{"formula": "Ni₂LaP₂", "sg": "I4/mmm, #139", "case": "+2% biaxial strain in the (001) plane", "xc": "HSE06", "N(E) within ~0.2 eV of E_F [states/eV per atom]": 0.294}